DFT results

Task: estimate the r2SCAN result for SrCd (Pm-3m).
Answer: plasma frequency ωp 5.19 eV, square root of the mean-square Fermi velocity 7.00 ×10⁵ m/s and electrical resistivity times electron MFP 13.9 ×10⁻¹⁶ Ω m²

Q: What does r2SCAN give for Pt2CuSi4 (Cc)?
A: The Pt 5d partial density of states at the Fermi level per eV per Pt atom is 0.11, the Cu 3d partial density of states at the Fermi level per eV per Cu atom is 0.090 and the Si 3p partial density of states at the Fermi level per eV per Si atom is 0.25.